Formula & Space group & Method & D(E_F) [per eV per atom] \\
\hline
Ti4Sn2N & Pbam & DFT-r2SCAN & 0.84 \\
Fe3Zn10 & Fmm2 & DFT-r2SCAN & 0.32 \\
NiIrCu2 & C2/m & DFT-r2SCAN & 0.76 \\
Ti3CSbN & P-3m1 & DFT-r2SCAN & 0.54 \\
V3WFe2 & P4/mmm & DFT-r2SCAN & 0.71 \\
ScNi2Cu4 & I4/mmm & DFT-r2SCAN & 0.49 \\
Ti2Te3 & P-31c & r2SCAN+rVV10 & 0.46 \\
NiFe2S4 & Fd-3m & DFT-r2SCAN & 0.39 \\